First-principles data

Ta2MoCrN4 (P-6m2, No. 187) / SevenNet-l3i5 (machine-learned potential) / single-crystal elastic constant C11: 387.3 GPa / single-crystal elastic constant C12: 199.4 GPa / single-crystal elastic constant C13: 237.7 GPa / single-crystal elastic constant C33: 566.8 GPa / single-crystal elastic constant C44: -1.74 GPa
Nb5W (P4/mmm) / MACE-MPA-0 (machine-learned potential) / single-crystal elastic constant C11: 310.6 GPa / single-crystal elastic constant C12: 138.9 GPa / single-crystal elastic constant C13: 127.3 GPa / single-crystal elastic constant C33: 284.5 GPa / single-crystal elastic constant C44: -3.73 GPa
TiGe2 (titanium digermanide) (I4/mmm, No. 139) / PET-OMAD-S (machine-learned potential) (remark: doubtful: the cell is unstable against strain in DFT) / single-crystal elastic constant C11: 108.3 GPa / single-crystal elastic constant C12: 139.8 GPa / single-crystal elastic constant C13: 82.66 GPa / single-crystal elastic constant C33: 185.2 GPa / single-crystal elastic constant C44: 104.5 GPa
YSiGe (P63/mmc, No. 194) / PET-OMAD-S (machine-learned potential) / single-crystal elastic constant C11: 100.7 GPa / single-crystal elastic constant C12: 113.2 GPa / single-crystal elastic constant C13: 35.93 GPa / single-crystal elastic constant C33: 130.9 GPa / single-crystal elastic constant C44: 31.37 GPa
Ag2CuSn (Fm-3m) / SevenNet-0 (machine-learned potential) / single-crystal elastic constant C11: 63.22 GPa / single-crystal elastic constant C12: 89.06 GPa / single-crystal elastic constant C44: 19.61 GPa
BaMgAg2Nb2O8 (P-3), on the lattice of BaMgAg2As2O8 / SevenNet-0 (machine-learned potential) / single-crystal elastic constant C11: 115.3 GPa / single-crystal elastic constant C12: 135.7 GPa / single-crystal elastic constant C13: 59.43 GPa / single-crystal elastic constant C33: 101.9 GPa / single-crystal elastic constant C44: 9.62 GPa
NaCd2InSe4 (I-42m, No. 121), constrained to the AgCd2InSe4 lattice / PET-OMAD-S+D3(BJ) (machine-learned potential) / single-crystal elastic constant C11: 59.88 GPa / single-crystal elastic constant C12: 54.70 GPa / single-crystal elastic constant C13: 52.11 GPa / single-crystal elastic constant C33: 61.56 GPa / single-crystal elastic constant C44: -31.23 GPa
Ti2FeIr2PdTl2 (P-4m2, No. 115), constrained to the Ti2FeIr2PdAl2 lattice / PET-OMat-S (machine-learned potential) / single-crystal elastic constant C11: 409.7 GPa / single-crystal elastic constant C12: 208.5 GPa / single-crystal elastic constant C13: 349.6 GPa / single-crystal elastic constant C33: 315.5 GPa / single-crystal elastic constant C44: 133.0 GPa
Cs2CuAuC4 (P4/mmm) / PET-MAD-S 1.6+D3(BJ) (machine-learned potential) / single-crystal elastic constant C11: 26.37 GPa / single-crystal elastic constant C12: 15.78 GPa / single-crystal elastic constant C13: -5.03 GPa / single-crystal elastic constant C33: 314.0 GPa / single-crystal elastic constant C44: 0.04 GPa
CsNbO3 (R3m) / vdW-DF-cx (remark: doubtful: the cell is unstable against strain in DFT) / single-crystal elastic constant C11: 165.4 GPa / single-crystal elastic constant C12: 49.47 GPa / single-crystal elastic constant C13: 18.66 GPa / single-crystal elastic constant C33: 171.4 GPa / single-crystal elastic constant C44: 12.77 GPa
SrOsF6 (R-3, No. 148), constrained to the BaOsF6 lattice / PBEsol (remark: doubtful: the cells may differ in a second way, such as a distortion that only some of them made, so their differences needn't come from the stated change) / single-crystal elastic constant C11: 15.77 GPa / single-crystal elastic constant C12: 53.69 GPa / single-crystal elastic constant C13: 30.70 GPa / single-crystal elastic constant C33: 82.59 GPa / single-crystal elastic constant C44: -57.35 GPa
KNaLiAg3P2 (R3m, No. 160) / PBEsol (remark: doubtful: the cell is unstable against strain in DFT) / single-crystal elastic constant C11: 33.47 GPa / single-crystal elastic constant C12: 54.26 GPa / single-crystal elastic constant C13: 23.47 GPa / single-crystal elastic constant C33: 67.17 GPa / single-crystal elastic constant C44: 6.52 GPa